crystal  symmetry  method  result
SrCu  Cmcm  GGA-PBEsol  density of states within about 0.2 eV of the Fermi level 0.551 states/eV per atom; mean Fermi velocity 5.470 10⁵ m/s; Drude plasma energy (mean over directions) 4.312 eV; resistivity times mean free path, ρλ (mean over directions) 16.05 10⁻¹⁶ Ω m²
N2Se3O2  C2/c  r²SCAN+D3(BJ)  shear modulus (Hill average) 7.17 GPa; Young's modulus (Hill average) 18.77 GPa; Poisson's ratio (Hill average) 0.309